Calculated properties

formula  space group  system  method  surface energy [J/m2]
Pb3Cd2O8(100)  #212  -  DFT-r2SCAN  0.84
BaLaCu2O6(110)  #225  -  DFT-r2SCAN  1.05
Pb2SiO4  P21/c  (10-1) surface  DFT-r2SCAN  0.27
Pb2ScSbO6(0001)  #146  -  DFT-r2SCAN  0.04